crystal, case, theory, remark, "infrared intensity (per cell, field normal to the surface) [km/mol]"
"Si(100)-(2×1), with one OH and one H on each dimer, and every OH on the same side of the row", "band of the O-H stretch of OH bonded to Si (4 modes per cell), 1.2 nm² cell", rev-vdW-DF2, not checked against measurements, 69
Q³ α-cristobalite SiO2(101) surface (4.9 SiOH nm⁻²), "band of the antisymmetric Hf-Cl stretch of Cl bonded to Hf (mixed with the torsion of OH bonded to Si; one mode per cell) at the reacting site before the step O-HfCl3* + N2H4 → O-HfCl2(NHNH2)* + HCl (earlier: HfCl4 binds at O-H and loses Cl as HCl), lateral cell size 1.6 nm²", r2SCAN+rVV10, "not checked against measurements; less sure, as it couples to atoms that were held", 3.8